Computed values

spinel VMg$_2$O$_4$, magnetic moments reversed on every other (001) plane by PBEsol+U -> net magnetic moment μ 0.00 Bohr magnetons per atom